| formula | symmetry | case | method | remark | result |
|---|---|---|---|---|---|
| orthorhombic Co2(TeO3)F2 | Pnma | (010) surface plane, terminated by half a layer of TeO, with O beneath | r2SCAN+U | - | surface energy 0.7 J/m2 |
| tetragonal silver tungsten selenide Ag2WSe4 | I-42m | - | HSE06 | - | theoretical layer band gap 1.87 eV |
| chalcopyrite silver gallium selenide | I-42d | cobalt on the gallium site | r2SCAN with HSE06 band edges | - | transition level above valence band (0/-1) 0.51 eV; transition level below conduction band (0/-1) 0.89 eV |
| hexagonal zirconium cobalt boride ZrCo3B2 | P6/mmm | (0001) surface plane, ZrB2-terminated, with 3 Co beneath and, on the other side, terminated by 3 Co, with ZrB2 beneath | r2SCAN | - | mean surface energy 3.11 J/m²; mean tensile surface stress averaged over directions 2.4 N/m |
| tetragonal Ag2HgSiS4 | I-42m | aluminum on the silicon site | r2SCAN with HSE06 band edges | - | transition level above valence band (+1/0) 0.03 eV; transition level below conduction band (+1/0) 1.51 eV; transition level above valence band (0/-1) 0.09 eV; transition level below conduction band (0/-1) 1.44 eV |
| monoclinic ordered NiGe0.25Si0.75 | P2_1/m | neutral vacant silicon site, Wyckoff 2e, x = 0.18, y = 0.25, z = 0.79, silicon-rich growth conditions | r2SCAN | - | formation energy 1.6 eV |
| orthorhombic bismuth gallium oxide BiGaO3 | Pcca | - | r2SCAN | - | nearest neighbours (Ga–O) 1.85 Å; nearest neighbours (Bi–O) 2.17 Å |
| trigonal BiSiTe3 | P-31m | (11-26) surface plane, terminated by Te (out of BiSiTe3), with Si0.5Te1.5 (out of BiSiTe3), BiSi0.5Te1.5 (out of BiSiTe3), BiSiTe2 (out of BiSiTe3) and BiSiTe3 beneath | r2SCAN+rVV10 | - | surface energy 0.3 J/m2 |
| hafnon (hafnium silicate) | - | phosphorus on the silicon site paired with boron on the silicon site | HSE06 | - | metastable transition level above valence band (0/-1) 6.91 eV; metastable transition level below conduction band (0/-1) 0.33 eV; metastable transition level above valence band (-1/-2) 5.03 eV; metastable transition level below conduction band (-1/-2) 2.21 eV |
| trigonal LiVS2 (lithium vanadium disulfide) | P-3m1 | (0001) surface plane, terminated by half a layer of Li, with S beneath | r2SCAN | - | surface energy 0.7 J/m2 |
| monoclinic gallium oxide | - | zinc on the gallium site paired with indium on the gallium site | HSE06 | - | binding energy (positive if they attract) (In_Ga(0) + Zn_Ga(+1) → In_Ga–Zn_Ga(+1)) -0.06 eV; binding energy (positive if they attract) (In_Ga(0) + Zn_Ga(0) → In_Ga–Zn_Ga(0)) -0.03 eV; binding energy (positive if they attract) (In_Ga(0) + Zn_Ga(-1) → In_Ga–Zn_Ga(-1)) 0.01 eV |
| orthorhombic Ag2CdGeS4 | Pmn2_1 | hole self-trapping | r2SCAN | no self-trapped carrier was found | trapping energy 0.00 eV |
| La4CoN | C2/m | - | r2SCAN+rVV10 | - | nearest neighbours (La–N) 2.43 Å; nearest neighbours (La–Co) 2.59 Å |
| monoclinic C8H12MnN10O2 | Cc | (010) surface plane, H-terminated, with H, 2 H, C2N (out of C2ON3), N, H, C, CN, H, ON2 (out of C2ON3) and H beneath, from the bulk band edges | HSE06 | - | ionization energy 5.7 eV |
| rhombohedral TaCo3 intermetallic | R-3m | (10-11) surface plane, terminated by half a layer of Co, with 2 Co and Co beneath | r2SCAN | - | surface energy 2.7 J/m2 |
| tetragonal hafnium germanide Hf3Ge2 | P4/mbm | S at infinite dilution | r2SCAN | it replaces Ge; with a chemical potential of -1.13 eV for the replaced atom | heat of solution from its element -1.97 eV |
| trigonal ordered Cd0.5Zn0.5Te | P3m1 | indium on the cadmium site | HSE06 | - | transition level above valence band (+1/0) 1.67 eV; transition level below conduction band (+1/0) 0.02 eV |
| tetragonal zinc nickel oxide ZnNi2O4 | I4_1/a | - | r2SCAN | - | site moments (Ni) 0.86 μB; site moments (O) 0.05 μB |
| BaB2Se6 | Cmce | Br on Se's site, site 8f at 0 0.1 0.36 | r2SCAN with HSE06 band edges | further charges may be stable | transition level above valence band (+1/-1) 1.08 eV; transition level below conduction band (+1/-1) 1.63 eV |
| silicon-I | - | hydrogen in an interstitial position paired with palladium at a substitutional site | r2SCAN | - | transition level above valence band (+1/0) 0.27 eV; transition level above valence band (0/-1) 0.61 eV |
| LaIr2GaSi | P4/nmm | (001) surface, ending in La over Ir | r2SCAN | - | work function 2.1 eV |
| MnCu7 | Fm-3m | (111) surface, ending in MnCu3 over 4 Cu | r2SCAN | - | work function 4.6 eV |
| wurtzite AlN | P63mc | Ca on Al's site next to interstitial H | r2SCAN | - | metastable transition level above valence band (0/-1) 4.76 eV; metastable transition level above valence band (-1/-2) 2.34 eV |
| orthorhombic thulium rhodium germanide TmRhGe | Pnma | (100) surface plane, terminated by 2 Tm, with Rh beneath and, on the other side, Rh-terminated, with Ge beneath | r2SCAN | - | mean surface energy 1.71 J/m²; mean tensile surface stress averaged over directions 1.8 N/m |
| triclinic SrCaNi(PO4)2 | P-1 | (001) surface plane, Ni-terminated, with O beneath, from the bulk band edges | r2SCAN+U | - | electron affinity 2.3 eV |
| rhombohedral strontium bismuth oxide Sr3BiO6 | R-3 | (11-23) surface plane, Bi-terminated, with O beneath | r2SCAN | - | work function 4.7 eV |
| matlockite-type strontium fluorochloride | P4/nmm | vacant strontium site, in the growth regime where the defect forms most readily | r2SCAN with HSE06 band edges | - | formation energy with Fermi level in mid gap 0.66 eV |
| hexagonal Ir2Al5 intermetallic | P6_3/mmc | (10-11) surface plane, terminated by half a layer of Al, with Al and 2 Ir beneath | r2SCAN | - | surface energy 1.8 J/m2 |
| CaGaO(BO3) | Ccc2 | Mg on Ga's site, in the growth that favours it most | r2SCAN with HSE06 band edges | further charges may be stable | formation energy with Fermi level at valence band top (charge 0) 2.05 eV; formation energy with Fermi level at valence band top (charge -1) 4.24 eV |
| epsilon-silver vanadium oxide | C2/m | hydrogen in an interstitial position | HSE06 | - | transition level above valence band (+1/0) 1.87 eV; transition level below conduction band (+1/0) 0.03 eV |
| trigonal Ti3TaAl2 intermetallic | P-3m1 | (11-20) surface plane, Ti3TaAl2-terminated, with Ti3TaAl2 beneath | r2SCAN | - | outer atoms move out from slab middle (Ti) -0.08 Å; outer atoms move out from slab middle (Ta) -0.18 Å; outer atoms move out from slab middle (Al) 0.09 Å |
| hexagonal La3CrWO6S3 | P6_3/m | - | r2SCAN | - | theoretical least direct gap 1.98 eV; theoretical band gap with spin-orbit coupling 1.92 eV |